Formula & Case & Method & Remark & Result \\
\hline
HfO₂ (amorphous, bare surface) & tetrakis(dimethylamido)hafnium adsorbed on a full inhibitor layer of aniline (bound by aniline → C6H6N* + H*; 1.7 per nm²), 1.19 nm² surface unit cell & transition-state theory on HSE06-D3(BJ)//r2SCAN+rVV10 & not checked against measurements; one patch of a glass that a learned potential made; with estimated vibrations & Arrhenius activation energy for molecular desorption (250 °C) 1.78 eV; 150 °C rate constant for desorption as the intact molecule, as log10(k/s⁻¹) 1.8; 250 °C rate constant for desorption as the intact molecule, as log10(k/s⁻¹) 5.9; 350 °C rate constant for desorption as the intact molecule, as log10(k/s⁻¹) 8.6 \\
pristine TiN(100) & bis(ethylcyclopentadienyl)ruthenium adsorbed on a full inhibitor layer of 2,2,6,6-tetramethyl-3,5-heptanedione (enol) (bound by Hthd → C11H19O2* + ½ H2; 1.7 per nm²), less one molecule per cell,, 1.78 nm² surface unit cell & transition-state theory on r2SCAN+rVV10 & not checked against measurements; with estimated vibrations & Arrhenius activation energy for molecular desorption (250 °C) 1.28 eV; log10 of the pre-exponential factor for molecular desorption in s⁻¹ at 250 °C 18.2; 150 °C rate constant for desorption as the intact molecule, as log10(k/s⁻¹) 2.9; 250 °C rate constant for desorption as the intact molecule, as log10(k/s⁻¹) 5.9; 350 °C rate constant for desorption as the intact molecule, as log10(k/s⁻¹) 7.9 \\
methylated a-SiO₂ (SiOCH model) with 2.8 Si-CH₃ and 1.4 OH per nm² & bis(1-dimethylamino-2-propoxo)copper adsorbed, 1.45 nm² surface unit cell & transition-state theory on r2SCAN+rVV10 & not checked against measurements; one patch of a glass that a learned potential made; the slab may have a lower form & Arrhenius activation energy for molecular desorption (250 °C) 1.30 eV; log10 of the pre-exponential factor for molecular desorption in s⁻¹ at 250 °C 19.1; 150 °C rate constant for desorption as the intact molecule, as log10(k/s⁻¹) 3.6; 250 °C rate constant for desorption as the intact molecule, as log10(k/s⁻¹) 6.6; 350 °C rate constant for desorption as the intact molecule, as log10(k/s⁻¹) 8.6; 450 °C rate constant for desorption as the intact molecule, as log10(k/s⁻¹) 10.0 \\